Simulation summary

hybrid DFT (HSE06) predicts that an Ir interstitial defect (Ir_i) in zincblende gallium arsenide (F-43m) (charge +2, spin 1/2, about Cs symmetry, nucleus: Ga with 1 Ir at 2.43 Å, 3 As at 2.66 to 2.74 Å and 3 Ga at 2.67 to 2.70 Å, part of the defect, 2.43 Å from the atom with the most spin) has a net spin on the atom (in its Voronoi cell) of 0.001 electrons, a net s spin on the atom (in its PAW sphere) of -0.003 electrons and a net p spin on the atom (in its PAW sphere) of 0.002 electrons.
LAK on r2SCAN geometries predicts that an O atom (neighbours Ga at 1.90 Å (which has 4 O), Zn at 2.00 Å (4 O), Zn at 2.06 Å (3 O), Zn at 2.10 Å (4 O); 3.1 Å from the defect) at an O vacancy holding one H (charge 0; as H on metal; the missing O was bonded to 3 In and 1 Zn; nearest metals Zn at 1.8 Å, In at 1.9 Å, In at 2.3 Å, In at 2.3 Å and Ga at 3.5 Å) in a-InGaZnO4 (remark: not checked against measurements; a learned potential made the glass; it may ionize in a larger cell; this form is never the stable one in HSE06) has an isotropic ¹⁷O hyperfine coupling of -83.0 MHz, a principal ¹⁷O hyperfine value (smallest in size) of -77.7 MHz, a principal ¹⁷O hyperfine value (middle in size) of -77.8 MHz and a principal ¹⁷O hyperfine value (largest in size) of -93.4 MHz.
RPBE//rev-vdW-DF2 predicts that hydrogen transfer from CH2CCHCCH2* to the Sc/Si-terminated ScSi(010) surface (c < a < b axis convention) to give CH2CCCCH2* and H* has an activation barrier from the adsorbed reactant of 1.19 eV.
binary-encounter-Bethe (BEB) theory on G0W0 levels//ωB97X-D3(BJ) gives gaseous SnCl3I (name: trichloroiodotin) (remark: this method missed its lab check) a peak total electron-impact ionization cross section of 18.5 Å².
DFT (r2SCAN) gives substitutional Ru on the Al site at the Σ5(210)[001] symmetric tilt grain boundary of CsCl-type NiAl (solute coverage 1.36 atoms/nm²) a shortest Ru-Al distance of 2.60 Å, a shortest Ru-Ni distance of 2.60 Å, a Bader charge of the Ru solute of -1.68 e and an expansion normal to the boundary, relative to the clean one of -0.01 Å.
r2SCAN with semicore states predicts that an In atom (bonded to 7 O at 2.18 to 2.57 Å) in amorphous In-Ga-Zn-O (In:Ga:Zn = 5:1:3) (defect-free, melt-quenched sample 5) (remark: such values missed their lab check, which had only other elements; a learned potential made the glass; the sign means little, as η is near 1) has a quadrupole coupling C_Q of ¹¹⁵In of 150 MHz.
LAK on r2SCAN geometries predicts that an O atom (bonded to 3 Ga at 1.85 to 1.91 Å) (the lower in coupling of 2 such) in a-Ga2O3 (defect-free, melt-quenched sample 6) (remark: such values missed their lab check; a learned potential made the glass) has a quadrupole coupling C_Q of ¹⁷O of 5.48 MHz.
rev-vdW-DF2 predicts that an ordered monolayer of the carboxylic acid C5H10O2 (R-COOH → RCOO* + ½ H2, R = butyl) on clean Ti(0001) (areal density 3.85 nm⁻², 2-molecule supercell) (remark: not checked against measurements; r2SCAN+rVV10's magnetism here may be an artefact) has a work function of the uncoated surface of 4.58 eV.
RPBE//rev-vdW-DF2 gives the reaction cyclo[C(CH)CCCHCH]* → CHCCHCHCC* on Al-terminated D023-ZrAl3(110) (remark: not checked against measurements) a reaction energy (each species adsorbed separately) of 0.76 eV.
ωB97M-V/SMD//B3LYP-D4 with 12 explicit outer waters and a learned potential's vibrations gives the aqueous conversion of [Co(C7H5O2)(H2O)5]⁺ (octahedral, quartet, ligand bound by 1 carboxyl O) to [Co(C7H5O2)(H2O)4]⁺ (octahedral, quartet, ligand bound by 2 carboxyl O) (balanced by liquid water; ligand, in any protonation state: benzoate) (remark: not checked against measurements; unsure by about 10 kJ/mol) a standard Gibbs energy change at 25 °C of 8.0 kJ/mol.
rev-vdW-DF2 predicts that the band of the Si-O stretch of OH bonded to Si (mixed with the bend of OH bonded to Si; motion of the slab's own bonds; 6 modes per cell) at the reacting site before the step O-H* + SiMe3(NMe2) → O-SiMe3* + HNMe2 on (101) surface of α-cristobalite SiO2 with 4.9 Q³ silanols/nm² (slab model with a cell area of 1.6 nm²) (remark: not checked against measurements) has an infrared intensity (per cell, field normal to the surface) of 410 km/mol.
ωB97M-V//ωB97X-D3(BJ) gives gaseous MnCp(CO)(CNMe)⁻ (doublet, anion of: carbonyl(cyclopentadienyl)(methyl isocyanide)manganese) (remark: the quartet is spin-contaminated, so the true gap may differ much; spin-contaminated) an electronic energy of the quartet relative to the doublet of 0.68 eV.
r2SCAN on HSE06 geometries gives Ga on Si's site next to interstitial H in 4H-SiC (P63mc) (4H polytype, charge -1, spin 1/2, on the quasi-cubic site of Si, about Cs symmetry, nucleus: H with 3 Si at 1.95 to 2.00 Å and 3 C at 2.07 to 2.11 Å, part of the defect and with the most spin) (remark: this charge is never the stable one) an isotropic ¹H hyperfine coupling a of 1053 MHz, an axial ¹H hyperfine coupling b (A∥ = a + 2b) of 0.81 MHz and a net spin on the atom (in its Voronoi cell) of 0.470 electrons.
r2SCAN+rVV10 predicts that the band of the antisymmetric N-H stretch of weakly hydrogen-bonded NH2 bonded to Hf and Si (the lower in wavenumber of 2 such; one mode per cell) at the reacting site before the step N-HfCl(NH2)2* + NH3 → N-Hf(NH2)3* + HCl (earlier: HfCl4 binds at N-H and loses Cl as HCl, then NH3 replaces the grafted group's Cl with NH2, releasing HCl (twice)) on β-Si3N4(0001) with 6.0 NH2/nm² and 6.0 NH/nm² (slab model with a cell area of 1.5 nm²) (remark: not checked against measurements) has an infrared intensity (per cell, field normal to the surface) of 11 km/mol.
LAK on r2SCAN geometries predicts that a Zn atom (neighbours O at 1.96, 2.04, 2.04, 2.07 and 2.25 Å; nearest metal Ga at 3.03 Å; 3.2 Å from the defect) at an O vacancy (charge +2; the missing O was bonded to 1 In, 2 Ga and 1 Zn; nearest metals In at 2.4 Å, Ga at 2.5 Å, Zn at 2.7 Å, Ga at 2.8 Å and Zn at 3.2 Å) in amorphous In-Ga-Zn-O (In:Ga:Zn = 1:4:1) (remark: such values missed their lab check; a learned potential made the glass; includes a lasting rearrangement of the glass) has a quadrupole coupling C_Q of ⁶⁷Zn of -11.2 MHz and a field-gradient asymmetry η of 0.47.
rev-vdW-DF2 predicts that a bilayer of GaSe-type Ga2SSe (S-Ga-Ga-Se from the bottom) on PtSe2 in AbC AccA stacking (site letters run upward, cations lowercase and anions uppercase, layers constrained to equal in-plane lattice constants) (remark: not checked against measurements) has an electrostatic potential step (vacuum above minus below) of 407.4 mV, an interlayer shear mode of rigid layers of 15.2 cm-1 and an interlayer breathing mode of rigid layers of 24.8 cm-1.
HISS predicts that O vacancy in amorphous In–Ga–Zn–O with a cation ratio In:Ga:Zn of 3:1:2 (electron chemical potential at the CBM, 24 sampled sites that can bind excess electrons) (remark: a learned potential made the glass; not checked against measurements) has a share of sites whose stable charge is 0 of 54 % and a share of sites whose stable charge is +2 of 46 %.
DFT (r2SCAN) gives a Zn atom (bonded to 4 O; 2.37 Å from the defect) at interstitial H (charge -1; as a hydroxyl; nearest metals Zn at 2.4 Å, Zn at 2.4 Å, Ga at 2.8 Å, In at 2.9 Å and Ga at 3.0 Å) in amorphous In-Ga-Zn-O (In:Ga:Zn = 2:1:1) (remark: such values missed their lab check; a learned potential made the glass; it may ionize in a larger cell; metals trap two of the electrons, and in HSE06 such forms are almost never as stable as charge +1) a quadrupole coupling C_Q of ⁶⁷Zn of 18.8 MHz and a field-gradient asymmetry η of 0.31.
DD-PBE0 on r2SCAN geometries predicts that an interstitial Sc in porous organosilicate glass (SiCOH) (methyl:Si ratio 2:3) (+1 charge state, Fermi level at the middle of the gap, averaged over supercells using the most stable site in each) (remark: not checked against measurements; the glass is a bond-switching model) has a solution energy (against a free Sc atom) of -4.55 eV.
ωB97X-D3(BJ) gives an intermediate of the gas-phase ligand exchange Cu(dmap)2 + SiH3N(CH3)2 → Cu(N(CH3)2)(dmap) + SiH3OCH(CH2N(CH3)2)(CH3) (doublet, with both the old and the new bonds; dmap: 1-dimethylamino-2-propoxide) a Cu-O distance (bond that the reaction breaks) of 1.96 Å, a Cu-O Mayer bond order (bond that the reaction breaks) of 0.74, a Si-N distance (bond that the reaction breaks) of 1.82 Å, a Si-N Mayer bond order (bond that the reaction breaks) of 0.81, a Cu-N distance (bond that the reaction forms) of 2.06 Å and a Cu-N Mayer bond order (bond that the reaction forms) of 0.43.
one-shot HSE06 on r2SCAN+rVV10 orbitals and geometries gives a free-standing (101) film of 6 cation layers cut from rutile (P42/mnm) GeO2 (2×1 cell, with 6 H2O taken up on each face per 46 Å² cell) (remark: not checked against measurements; some molecules are loosely bound and turn easily; sensitive to the arrangement of H) a change in ionisation energy from the bare film (from the bulk band edge, mean of both faces) of -1.48 eV.
DFT (r2SCAN) gives 4H-SiC (P63mc) doped with 7.6×10²⁰ cm⁻³ Se (1.56% of the Si sublattice) (periodically repeated neutral dopants, k site coordinated by 4 C, r2SCAN lattice constants of the pristine host, site symmetry 3m, no SOC) (remark: not checked against measurements; another form is close in energy, and other methods may prefer it; one dopant per cell can't show mixed charge states) a number of free carriers per dopant in the host's bands of 0.00.
HSE06 on r2SCAN geometries predicts that an O atom (bonded to 3 In; 3.39 Å from the defect) at interstitial H (charge +1; as a hydroxyl; nearest metals Ga at 2.3 Å, In at 2.7 Å, Ga at 3.1 Å, In at 3.3 Å and Ga at 3.3 Å) in amorphous In-Ga oxide (In:Ga = 1:2) (remark: such values missed their lab check; a learned potential made the glass) has a quadrupole coupling C_Q of ¹⁷O of 4.69 MHz.
r2SCAN with a full core hole predicts that an O atom (neighbours Ga at 1.95 Å (which has 4 O), In at 2.23 Å (6 O), In at 2.24 Å (5 O), In at 2.35 Å (6 O); 2.42 Å from the defect) at an O vacancy (charge 0; the missing O was bonded to 2 In and 1 Ga; nearest metals In at 1.9 Å, In at 2.1 Å, Ga at 2.2 Å, In at 3.6 Å and In at 3.6 Å) in amorphous In-Ga oxide (In:Ga = 2:1) (1 eV broadening, energy scale calibrated to ZnO's measured peak) (remark: such values missed their lab check; a learned potential made the glass; it may ionize in a larger cell) has an onset of the O K-edge absorption (where the cross-section reaches 0.25 Mb) of 531.37 eV, a centroid of the O K-edge absorption (over 528 to 548 eV) of 538.17 eV, a peak energy of the O K-edge absorption (1st of 3 peaks) of 533.5 eV, a peak energy of the O K-edge absorption (2nd of 3 peaks) of 539.0 eV and a peak energy of the O K-edge absorption (3rd of 3 peaks) of 546.1 eV.